Computed values

In8AlGaP6Sb4 in C2 by PET-MAD-S 1.6 (machine-learned potential) -> longitudinal speed of sound in a polycrystal 4.307 km/s, transverse speed of sound in a polycrystal 2.334 km/s, elastic Debye temperature 255.3 K
Ba3SrSe3Te in Immm by PBEsol -> longitudinal speed of sound in a polycrystal 3.700 km/s, transverse speed of sound in a polycrystal 2.116 km/s, elastic Debye temperature 212.5 K